| Crystal | Symmetry | Functional | Result |
|---|---|---|---|
| C<sub>18</sub>H<sub>13</sub>NO<sub>2</sub> | P-1, #2 | r²SCAN+rVV10 | n-type DOS effective mass 9.6 mₑ; N<sub>C</sub> (300 K) 7.4e+20 cm^-3; gap to the next-higher conduction band 0.33 eV; hole effective mass m<sub>h</sub>* 6.1 mₑ; valence-band density-of-states effective mass 4.5 mₑ; hole effective density of states (Nv) at 300 K 2.4e+20 cm^-3 |
| C7H10NO5P | P-1 | r²SCAN+rVV10 | n-type DOS effective mass 3.2 mₑ; N<sub>C</sub> (300 K) 1.4e+20 cm^-3; gap to the next-higher conduction band 0.16 eV; hole effective mass m<sub>h</sub>* 3.1 mₑ; valence-band density-of-states effective mass 4.8 mₑ; hole effective density of states (Nv) at 300 K 2.6e+20 cm^-3 |
| MgScON | P4/mmm, #123 | r2SCAN | n-type DOS effective mass 0.59 mₑ; N<sub>C</sub> (300 K) 1.1e+19 cm^-3; gap to the next-higher conduction band 2.34 eV; hole effective mass m<sub>h</sub>* 0.38 mₑ; valence-band density-of-states effective mass 1.1 mₑ; hole effective density of states (Nv) at 300 K 2.9e+19 cm^-3 |
| RuVCl<sub>6</sub> | P31m, #157 | r²SCAN+U+rVV10 | n-type DOS effective mass 3.2 mₑ; N<sub>C</sub> (300 K) 1.4e+20 cm^-3; energy difference from the first conduction band to the next with the same spin 0.30 eV; energy separation to the opposite-spin conduction band minimum 1.50 eV; hole effective mass m<sub>h</sub>* 3.2 mₑ; valence-band density-of-states effective mass 3.7 mₑ |
| Cs<sub>2</sub>NaPbF<sub>6</sub> | Fm-3m, #225 | r2SCAN | n-type DOS effective mass 2.4 mₑ; N<sub>C</sub> (300 K) 9.4e+19 cm^-3; hole effective mass m<sub>h</sub>* 6.7 mₑ; valence-band density-of-states effective mass 6.4 mₑ; hole effective density of states (Nv) at 300 K 4.1e+20 cm^-3; spacing between the uppermost valence band and the next one of like spin 2.79 eV |
| Pb<sub>3</sub>Se<sub>2</sub>At<sub>2</sub> | C2/m, #12 | r²SCAN+rVV10 | n-type DOS effective mass 0.40 mₑ; N<sub>C</sub> (300 K) 6.3e+18 cm^-3; gap to the next-higher conduction band 0.46 eV; hole effective mass m<sub>h</sub>* 0.38 mₑ; valence-band density-of-states effective mass 0.65 mₑ; hole effective density of states (Nv) at 300 K 1.3e+19 cm^-3 |
| K<sub>4</sub>ZnW<sub>3</sub>O<sub>12</sub> | P-1, #2 | r2SCAN | n-type DOS effective mass 9.2 mₑ; N<sub>C</sub> (300 K) 7e+20 cm^-3; gap to the next-higher conduction band 0.06 eV; hole effective mass m<sub>h</sub>* 32 mₑ; valence-band density-of-states effective mass 11 mₑ; hole effective density of states (Nv) at 300 K 9.1e+20 cm^-3 |
| RbPbRhCl<sub>6</sub> | P312, #149 | r²SCAN+rVV10 | n-type DOS effective mass 9.3 mₑ; N<sub>C</sub> (300 K) 7.1e+20 cm^-3; gap to the next-higher conduction band 0.07 eV; hole effective mass m<sub>h</sub>* 5.0 mₑ; valence-band density-of-states effective mass 4.5 mₑ; hole effective density of states (Nv) at 300 K 2.4e+20 cm^-3 |
| C<sub>6</sub>H<sub>18</sub>Cl<sub>2</sub>N<sub>2</sub>O<sub>2</sub>Zn | P2<sub>1</sub>, #4 | r²SCAN+rVV10 | n-type DOS effective mass 0.61 mₑ; N<sub>C</sub> (300 K) 1.2e+19 cm^-3; gap to the next-higher conduction band 0.73 eV; hole effective mass m<sub>h</sub>* 14 mₑ; valence-band density-of-states effective mass 8.7 mₑ; hole effective density of states (Nv) at 300 K 6.5e+20 cm^-3 |
| RbTlGa<sub>2</sub>Br<sub>8</sub> | R-3, #148 | r²SCAN+rVV10 | n-type DOS effective mass 0.50 mₑ; N<sub>C</sub> (300 K) 9e+18 cm^-3; gap to the next-higher conduction band 0.64 eV; hole effective mass m<sub>h</sub>* 2.1 mₑ; valence-band density-of-states effective mass 6.1 mₑ; hole effective density of states (Nv) at 300 K 3.8e+20 cm^-3 |
| Tl3Pr2TbS6 | C2/m | r²SCAN+rVV10 | n-type DOS effective mass 3.3 mₑ; N<sub>C</sub> (300 K) 1.5e+20 cm^-3; gap to the next-higher conduction band 0.15 eV; hole effective mass m<sub>h</sub>* 0.36 mₑ; valence-band density-of-states effective mass 0.37 mₑ; hole effective density of states (Nv) at 300 K 5.8e+18 cm^-3 |
| RhSbO<sub>4</sub> | I4<sub>1</sub>md, #109 | r2SCAN | n-type DOS effective mass 0.48 mₑ; N<sub>C</sub> (300 K) 8.4e+18 cm^-3; gap to the next-higher conduction band 0.46 eV; hole effective mass m<sub>h</sub>* 3.5 mₑ; valence-band density-of-states effective mass 4.9 mₑ; hole effective density of states (Nv) at 300 K 2.8e+20 cm^-3 |